{"compound": "bct Sn", "space_group": "I4/mmm", "system": "+2.4% (110) biaxial strain, out-of-plane dimension fixed", "method": "r²SCAN", "remark": "doubtful", "strain energy [meV/atom]": 9.997}
{"compound": "NbMoCSi", "space_group": "R3m", "system": "-3.6% biaxial strain in the (11-20) plane, other dimensions held", "method": "PET-MAD-S 1.6 (machine-learned potential)", "strain energy [meV/atom]": 59.80, "⟨σ_∥⟩ (tension positive) [GPa]": -21.03}
{"compound": "Ti2NbVN4", "space_group": "C2/m", "system": "+1.6% (100) biaxial strain, out-of-plane dimension fixed", "method": "GFN1-xTB (tight binding)", "strain energy [meV/atom]": 7.479, "⟨σ_∥⟩ (tension positive) [GPa]": 8.343}
{"compound": "Pb2SnSe2Te", "space_group": "I4mm", "system": "uniaxial strain ∥ [100]: -0.75%", "method": "GGA-PBE", "strain energy [meV/atom]": 0.277, "tension-positive uniaxial stress [GPa]": -0.373}
{"compound": "MgCd3Zn4O8", "space_group": "P3m1", "system": "(0001) in-plane biaxial strain of +1.5%", "method": "CHGNet 0.3.0 (machine-learned potential)", "strain energy [meV/atom]": 2.496, "⟨σ_∥⟩ (tension positive) [GPa]": 1.762}
{"compound": "Sr2HfTiO6", "space_group": "Amm2", "system": "uniaxial strain ∥ [100]: +1.2%", "method": "GGA-PBEsol", "strain energy [meV/atom]": 1.482, "tension-positive uniaxial stress [GPa]": 3.217}
{"compound": "CrN", "space_group": "I4/mmm", "system": "uniaxial strain ∥ [110]: -0.8%", "method": "SevenNet-l3i5 (machine-learned potential)", "strain energy [meV/atom]": 0.044, "tension-positive uniaxial stress [GPa]": -0.234}
{"compound": "Al8P4Sb3As", "space_group": "R3m", "system": "(0001) in-plane biaxial strain of -3%", "method": "HSE", "remark": "doubtful: it includes the strain energy of another functional's geometry", "strain energy [meV/atom]": 25.08}
{"compound": "SnSi11", "space_group": "C222", "system": "+1.5% biaxial strain in the (001) plane, other dimensions held", "method": "GGA-PBEsol", "remark": "doubtful", "strain energy [meV/atom]": 5.735}
{"compound": "SD-Li2PNO2", "system": "+3% (010) biaxial strain, out-of-plane dimension fixed", "method": "revPBE+D3(BJ)", "strain energy [meV/atom]": 11.93, "⟨σ_∥⟩ (tension positive) [GPa]": 6.324}
{"compound": "MnAu", "space_group": "Pm-3m", "system": "+1% strain along [001], no Poisson relaxation", "method": "PET-OMat-S (machine-learned potential)", "strain energy [meV/atom]": 0.589, "tension-positive uniaxial stress [GPa]": 1.095}
{"compound": "S", "space_group": "Pm-3m", "system": "uniaxial strain ∥ [111]: +1%", "method": "TPSS", "remark": "doubtful: the k-mesh, or the interpolation on it, may be too coarse", "strain energy [meV/atom]": -0.393, "tension-positive uniaxial stress [GPa]": -0.253}
{"compound": "ordered Sn0.5Ge0.5Te", "space_group": "R-3m", "system": "strained +4.5% in shear between [1-100] and [0001]", "method": "GGA-PBEsol", "strain energy [meV/atom]": 10.73, "shear stress [GPa]": 2.727}
{"compound": "CSi9", "space_group": "Cm", "system": "uniaxial strain ∥ [001]: -3.6%", "method": "Tersoff (force field)", "strain energy [meV/atom]": 14.36, "tension-positive uniaxial stress [GPa]": -7.223}
{"compound": "ordered Ta0.5Nb0.5P", "space_group": "Imm2", "system": "+3% (001) biaxial strain, out-of-plane dimension fixed", "method": "rev-vdW-DF2", "strain energy [meV/atom]": 41.76, "⟨σ_∥⟩ (tension positive) [GPa]": 13.03}
{"compound": "GeSi2N4", "space_group": "Cc", "system": "uniaxial strain ∥ [001]: -3%", "method": "MACE-MPA-0 (machine-learned potential)", "strain energy [meV/atom]": 13.14, "tension-positive uniaxial stress [GPa]": -13.72}
{"compound": "TiZr2S6", "system": "sheet, +2.4% uniaxial strain in its plane, at right angles to a shortest lattice vector, other dimensions held", "method": "GGA-PBEsol", "strain energy [meV/atom]": 4.984, "uniaxial membrane stress (negative in compression) [N/m]": 1.800}
{"compound": "chalcopyrite AgGaS2", "space_group": "I-42d", "system": "(001) in-plane biaxial strain of +2%", "method": "GGA-PBE", "strain energy [meV/atom]": 3.115, "⟨σ_∥⟩ (tension positive) [GPa]": 1.146}
{"compound": "ordered Si0.5Ge0.25Sn0.25", "space_group": "P-4m2", "system": "(110) in-plane biaxial strain of +1%", "method": "LDA", "strain energy [meV/atom]": 1.822, "⟨σ_∥⟩ (tension positive) [GPa]": 1.245}
{"compound": "ordered Zr0.5Ti0.5H", "space_group": "Pmmm", "system": "(010) in-plane biaxial strain of -2%", "method": "PET-OMAD-S (machine-learned potential)", "strain energy [meV/atom]": 3.500, "⟨σ_∥⟩ (tension positive) [GPa]": -2.683}
{"compound": "SnSSe", "space_group": "P3m1", "system": "(0001) in-plane biaxial strain of +1.2%", "method": "r2SCAN+D3(BJ)", "strain energy [meV/atom]": 3.050, "⟨σ_∥⟩ (tension positive) [GPa]": 1.667}
{"compound": "SnF4", "space_group": "I4/mmm", "system": "(001) in-plane biaxial strain of +1.6%", "method": "rev-vdW-DF2", "strain energy [meV/atom]": 4.428, "⟨σ_∥⟩ (tension positive) [GPa]": 4.038}
{"compound": "HfZr2TiO8", "space_group": "P-42m", "system": "uniaxial strain ∥ [001]: +1.5%", "method": "SevenNet-l3i5 (machine-learned potential)", "strain energy [meV/atom]": 2.104, "tension-positive uniaxial stress [GPa]": 3.970}
{"compound": "ordered In0.5Al0.5N", "space_group": "P3m1", "system": "(0001) in-plane biaxial strain of +0.75%", "method": "SevenNet-0 (machine-learned potential)", "strain energy [meV/atom]": 1.507, "⟨σ_∥⟩ (tension positive) [GPa]": 2.387}